- zinc-blende GeSi (F4̄3m, No. 216), W-for-Ge substitution, ordered approximant, net defect charge -2 e, 1×10²⁶ defects/m³, e-ph scattering omitted: PBEsol (partly with r2SCAN force constants) + T-matrix and Boltzmann transport (remark: the same calculation in r2SCAN missed its lab check on dopants that give free carriers; from a small supercell, whose images affect the defect strongly; the real, disordered material conducts heat much less well) average phonon-defect scattering rate at 0.5 THz due to force-constant changes only 0.032 ns⁻¹, average phonon-defect scattering rate at 1 THz due to force-constant changes only 0.53 ns⁻¹, average phonon-defect scattering rate at 1.5 THz due to force-constant changes only 3.1 ns⁻¹, average phonon-defect scattering rate at 2 THz due to force-constant changes only 36 ns⁻¹, average phonon-defect scattering rate at 3 THz due to force-constant changes only 73 ns⁻¹, average phonon-defect scattering rate at 4 THz due to force-constant changes only 60 ns⁻¹